Computed values

Mg$_3$InO (Pm-3m, #221)
functional: HSE12s
near-Fermi-level density of states (DOS, window half-width ≈ 0.4 eV): 0.242 states/eV per atom

Ca$_4$ZnAl (P4/mmm, #123), neutral Al on the Ca site (4-fold site), 24 atoms per supercell
functional: LDA
near-Fermi-level density of states (DOS, window half-width ≈ 0.4 eV): 0.754 states/eV per atom

USi$_3$ (Pm-3m, #221)
functional: GGA-PBEsol
near-Fermi-level density of states (DOS, window half-width ≈ 0.4 eV): 0.807 states/eV per atom

Mn2PdN (C2/m)
functional: r²SCAN
near-Fermi-level density of states (DOS, window half-width ≈ 0.4 eV): 0.413 states/eV per atom
largest local magnetic moment (spin contribution): 3.598 μ_B

IrPt23Ag8 (P4/mmm)
functional: TM
near-Fermi-level density of states (DOS, window half-width ≈ 0.4 eV): 0.866 states/eV per atom

hexagonal NbB$_2$, substitutional Pt impurity at the Nb site, 1 of 8 replaced
functional: OFR2
near-Fermi-level density of states (DOS, window half-width ≈ 0.4 eV): 0.308 states/eV per atom

Pt4PdCu7 (P-3m1), Cd substituting for Cu (site 1 of 4), 3.57% Cd
functional: HSE12s
near-Fermi-level density of states (DOS, window half-width ≈ 0.4 eV): 0.278 states/eV per atom

IrAl$_3$ (P6$_3$/mmc, #194)
functional: LDA
near-Fermi-level density of states (DOS, window half-width ≈ 0.4 eV): 0.231 states/eV per atom

La$_2$RhGe (Amm2, #38), neutral Rh self-interstitial, 24 atoms per supercell
functional: GGA-PBEsol
near-Fermi-level density of states (DOS, window half-width ≈ 0.4 eV): 0.769 states/eV per atom

LaPdSi (P213)
functional: optB88-vdW
near-Fermi-level density of states (DOS, window half-width ≈ 0.4 eV): 0.562 states/eV per atom

Fe$_{13}$Ge$_3$ (Pm-3m, #221), substitutional Li impurity at the Ge site, 1 of 6 replaced
functional: r²SCAN
near-Fermi-level density of states (DOS, window half-width ≈ 0.4 eV): 0.625 states/eV per atom
spin polarization near E$_F$: -41.24 %
total spin moment m$_s$ of the cell: 63.42 μ_B
largest local magnetic moment (spin contribution): 2.712 μ_B

Sc$_4$SnC$_2$Se (P-6m2, #187), neutral Sc vacancy (site 2 of 2), 32 atoms per supercell
functional: LDA
near-Fermi-level density of states (DOS, window half-width ≈ 0.4 eV): 0.335 states/eV per atom

TaMoS$_2$Se$_2$, substitutional I impurity at the S site (next to 2 Mo and 1 Ta) in a sheet, 1 of 12 replaced
functional: GGA-PBEsol
near-Fermi-level density of states (DOS, window half-width ≈ 0.4 eV): 0.459 states/eV per atom

Nb$_3$B$_4$ (C2/m, #12), substitutional Se impurity at the B site (9-fold site), 1 of 20 replaced
functional: GGA-PBEsol
near-Fermi-level density of states (DOS, window half-width ≈ 0.4 eV): 0.337 states/eV per atom

Pd$_5$Si (Cmcm, #63)
functional: vdW-DF-cx
near-Fermi-level density of states (DOS, window half-width ≈ 0.4 eV): 0.700 states/eV per atom

CuCo$_2$Te$_4$ (I4$_1$/amd, #141), neutral Cu self-interstitial, 28 atoms per supercell
functional: r²SCAN
near-Fermi-level density of states (DOS, window half-width ≈ 0.4 eV): 0.330 states/eV per atom

SrIrIn4 (Pmma), Pb substituting for In (next to 2 Ir), 1 in 16
functional: rMS-RPBEl
near-Fermi-level density of states (DOS, window half-width ≈ 0.4 eV): 0.247 states/eV per atom

Mg$_5$Pt$_{20}$Zn$_{14}$Sn (I4/m, #87)
functional: HSE12
remark: doubtful
near-Fermi-level density of states (DOS, window half-width ≈ 0.4 eV): 0.186 states/eV per atom

AuZnPd$_2$In$_2$ (Cm, #8)
functional: BEEF-vdW
near-Fermi-level density of states (DOS, window half-width ≈ 0.4 eV): 0.292 states/eV per atom

NbW$_2$MoS$_8$ (Pmm2, #25), neutral W vacancy (site 1 of 2), 24 atoms per supercell
functional: r²SCAN+rVV10
near-Fermi-level density of states (DOS, window half-width ≈ 0.4 eV): 0.532 states/eV per atom

PtAg3 (Pm-3m)
functional: WC
remark: doubtful
near-Fermi-level density of states (DOS, window half-width ≈ 0.4 eV): 0.307 states/eV per atom

V$_3$Ta$_2$NbC$_6$ (P4mm, #99)
functional: r²SCAN+D3(BJ)
near-Fermi-level density of states (DOS, window half-width ≈ 0.4 eV): 0.449 states/eV per atom

Sr$_2$Ag$_5$Ga$_3$ (P-4m2, #115), neutral Sr vacancy, 30 atoms per supercell
functional: GGA-PBEsol
near-Fermi-level density of states (DOS, window half-width ≈ 0.4 eV): 0.355 states/eV per atom

MgZnGa (P-6m2)
functional: r²SCAN
near-Fermi-level density of states (DOS, window half-width ≈ 0.4 eV): 0.275 states/eV per atom